With HSE06 on r2SCAN geometries, we obtain for an O atom (bonded to 1 In and 3 Zn; 3.11 Å from the defect) at an O vacancy holding two H (charge +2; as one H on metal and a hydroxyl; the missing O was bonded to 1 Ga and 2 Zn; nearest metals Ga at 1.8 Å, Zn at 2.5 Å, Zn at 2.8 Å, In at 3.1 Å and Ga at 3.7 Å) in low-density a-InGaZnO4 (ρ = 4.75 g/cm³) (remark: such values missed their lab check; a learned potential made the glass) a ¹⁷O C_Q of -2.50 MHz.